First-principles data

Q: What does ωB97M-V//r2SCAN+rVV10 with a CCSD(T) cluster correction give for the etch step (*O)Si(CH3)3 + HF(g) + NH3(g) → *OH + NH3(g) + SiF(CH3)3(g) (HF breaking the last Si-O back bond, with NH3 as the proton's relay) on α-cristobalite SiO2(101) with 2.4 OSiMe3 and 2.4 OH per nm² (1.63 nm² cell) (remark: r2SCAN+rVV10 missed its lab check on barriers)?
A: The activation barrier (from the adsorbed state) is 1.06 eV, the transition-state energy (relative to the separated reactants) is -0.22 eV, the reverse barrier (from the adsorbed products) is 1.06 eV and the overall barrier (largest rise from any state to a later one, desorption included) is 1.06 eV.

Task: estimate the ωB97M-V//r2SCAN+rVV10 result for the etch step (*Ge)3GeF + HCl(g) → (*Ge)2GeClF + *GeH (HCl breaking the Ge-Ge back bond) on Ge(111) covered by 1 ML F (one per top Ge atom) (1.25 nm² cell) (remark: r2SCAN+rVV10 missed its lab check on barriers).
Answer: activation barrier (from the adsorbed state) 1.83 eV, transition-state energy (relative to the separated reactants) 1.67 eV, reverse barrier 1.44 eV and overall barrier (largest rise from any state to a later one) 1.83 eV

Task: estimate the rev-vdW-DF2//r2SCAN+rVV10 result for the etch step (*N)2(*NH)SiF + HF(g) + NH3(g) → (*N)(*NH)SiF2 + *NH + NH3(g) (HF breaking the Si-N back bond (to *N), with NH3 as the proton's relay) on amorphous Si3N4 with 4.3 F and 4.3 NH per nm² (at the Si that starts bonded to F at 1.59, N at 1.69, N at 1.80 and N at 1.84 Å, whose 1.84 Å bond breaks, 1.16 nm² cell) (remark: r2SCAN+rVV10 missed its lab check on barriers; its edge-sharing tetrahedra may be unusually reactive; one patch of a glass that a learned potential made; one site of one small amorphous model; the surface is metastable, as it has a lower form).
Answer: activation barrier (from an intermediate) 0.46 eV, transition-state energy (relative to the separated reactants) -1.01 eV, reverse barrier (from the adsorbed products) 1.38 eV and overall barrier (largest rise from any state to a later one, desorption included) 0.47 eV

Task: estimate the RPBE//r2SCAN+rVV10 result for the etch step Cl2(g) → Cl (on a further Si) + Cl (on the site's neighbour Si), with the surface's Si-Si parted, and Si-H formed (the first reaction of Cl2 near the Si-Si back bond of (*GeH)(*Si)2SiH) on H/Si₀.₅Ge₀.₅(100)-(2×1) at a coverage of one H on each dimer atom (near the site: one Si that starts bonded to Si at 2.35, Ge at 2.38, Ge at 2.40 and Ge at 2.41 Å, 1.22 nm² cell) (remark: r2SCAN+rVV10 missed its lab check on barriers; another bond may react more easily; one random arrangement of the alloy; the path was followed in a higher electronic state).
Answer: activation barrier (from the adsorbed state) 0.27 eV, transition-state energy (relative to the separated reactants) 0.34 eV, reverse barrier (from an intermediate) 1.37 eV and overall barrier (largest rise from any state to a later one) 0.34 eV